Calculated properties

We ran r2SCAN on S_O (site 3 of 4) in MgSnGe2O7 [C2] (x_S = 7.14%) (remark: doubtful: the cell's symmetry or starting geometry may have kept it from a lower structure) and found that its calculated widest gap in the density of states around EF is 2.713 eV and its calculated energy gap between occupied and unoccupied states is 2.713 eV.